{"formula": "oxygen-vacancy–selenium complex near the interface of an amorphous SiO2 film on amorphous InGaZnO4", "case": "z = 0.8 Å into amorphous InGaZnO4, with z = 0 at interface 1", "xc": "HISS", "remark": "one site in one model; the same calculation in HSE06 missed its lab check", "ε(+2/0) − E_VBM, a-InGaZnO4 [eV]": 2.49}
{"formula": "substitutional N on an O site near the amorphous Al2O3/amorphous InGaZnO4 interface", "case": "z = 0.2 Å into amorphous InGaZnO4, with z = 0 at interface 1", "xc": "HSE", "remark": "one site in one model; a metastable level; includes a wider rearrangement of the stack; an unsure charge correction; its depth differs with its charge; this method missed its lab check", "ε(+7/+6) − E_VBM, a-InGaZnO4 [eV]": 1.51}